Calculated properties

| compound | space group | functional | result | experiment |
|---|---|---|---|---|
| NiAl2Si | P-3m1 | DFT (r2SCAN) | Drude plasma frequency 6.50 eV; root mean square (RMS) electron velocity on the Fermi surface 10.4 ×10⁵ m/s; figure of merit ρ0λ 12.2 ×10⁻¹⁶ Ω m²; ωp,min 6.09 eV; maximum Drude plasma frequency 7.26 eV; ρ0λ along the best axis 9.97 ×10⁻¹⁶ Ω m² | - |
| V₆RuIr | Amm2, orthorhombic | DFT (r2SCAN) | Drude plasma frequency 4.70 eV; root mean square (RMS) electron velocity on the Fermi surface 4.48 ×10⁵ m/s; figure of merit ρ0λ 10.9 ×10⁻¹⁶ Ω m²; ωp,min 4.39 eV; maximum Drude plasma frequency 4.97 eV; ρ0λ along the best axis 9.69 ×10⁻¹⁶ Ω m² | - |
| BaMgGaAl2 | Imm2 | DFT (r2SCAN) | Drude plasma frequency 3.92 eV; root mean square (RMS) electron velocity on the Fermi surface 6.21 ×10⁵ m/s; figure of merit ρ0λ 21.7 ×10⁻¹⁶ Ω m²; ωp,min 2.88 eV; maximum Drude plasma frequency 4.50 eV; ρ0λ along the best axis 17.4 ×10⁻¹⁶ Ω m² | - |
| Hf2RhGe2 | P4/mbm | DFT (r2SCAN) | Drude plasma frequency 2.18 eV; root mean square (RMS) electron velocity on the Fermi surface 2.85 ×10⁵ m/s; figure of merit ρ0λ 32.8 ×10⁻¹⁶ Ω m²; ωp,min 1.40 eV; maximum Drude plasma frequency 3.22 eV; ρ0λ along the best axis 15.3 ×10⁻¹⁶ Ω m² | - |
| Sr5Ga2Sb | I4/mcm | DFT (r2SCAN) | Drude plasma frequency 1.72 eV; root mean square (RMS) electron velocity on the Fermi surface 3.22 ×10⁵ m/s; figure of merit ρ0λ 58.6 ×10⁻¹⁶ Ω m²; ωp,min 1.47 eV; maximum Drude plasma frequency 1.83 eV; ρ0λ along the best axis 50.6 ×10⁻¹⁶ Ω m² | - |
| Mg2MoRu | P4mm | DFT (r2SCAN) | Drude plasma frequency 3.30 eV; root mean square (RMS) electron velocity on the Fermi surface 4.91 ×10⁵ m/s; figure of merit ρ0λ 22.5 ×10⁻¹⁶ Ω m²; ωp,min 1.60 eV; maximum Drude plasma frequency 3.88 eV; ρ0λ along the best axis 16.3 ×10⁻¹⁶ Ω m² | - |
| YbRhIn | Pnma | DFT (r2SCAN) | Drude plasma frequency 3.13 eV; root mean square (RMS) electron velocity on the Fermi surface 2.92 ×10⁵ m/s; figure of merit ρ0λ 15.8 ×10⁻¹⁶ Ω m²; ωp,min 2.79 eV; maximum Drude plasma frequency 3.55 eV; ρ0λ along the best axis 12.1 ×10⁻¹⁶ Ω m² | - |
| TaVGe | P4/nmm, tetragonal | DFT (r2SCAN) | Drude plasma frequency 3.48 eV; root mean square (RMS) electron velocity on the Fermi surface 3.93 ×10⁵ m/s; figure of merit ρ0λ 17.0 ×10⁻¹⁶ Ω m²; ωp,min 3.35 eV; maximum Drude plasma frequency 3.74 eV; ρ0λ along the best axis 15.5 ×10⁻¹⁶ Ω m² | - |
| Ni₃Bi₂Se₂ | R-3m, rhombohedral | DFT (r2SCAN) | Drude plasma frequency 4.62 eV; root mean square (RMS) electron velocity on the Fermi surface 6.02 ×10⁵ m/s; figure of merit ρ0λ 14.5 ×10⁻¹⁶ Ω m²; ωp,min 4.55 eV; maximum Drude plasma frequency 4.65 eV; ρ0λ along the best axis 14.1 ×10⁻¹⁶ Ω m² | - |
| Mo₃CoPtN | P2₁3, cubic | DFT (r2SCAN) | Drude plasma frequency 1.70 eV; root mean square (RMS) electron velocity on the Fermi surface 1.36 ×10⁵ m/s; figure of merit ρ0λ 25.0 ×10⁻¹⁶ Ω m²; current spin polarization 3 % | - |
| 3C-Ag | - | DFT (r2SCAN) | Drude plasma frequency 9.32 eV; root mean square (RMS) electron velocity on the Fermi surface 15.0 ×10⁵ m/s; figure of merit ρ0λ 8.54 ×10⁻¹⁶ Ω m² | plasma energy = 9 eV |
| ScCoGa | C2/m, monoclinic | DFT (r2SCAN) | Drude plasma frequency 3.01 eV; root mean square (RMS) electron velocity on the Fermi surface 3.50 ×10⁵ m/s; figure of merit ρ0λ 20.7 ×10⁻¹⁶ Ω m²; ωp,min 1.72 eV; maximum Drude plasma frequency 4.14 eV; ρ0λ along the best axis 12.1 ×10⁻¹⁶ Ω m² | - |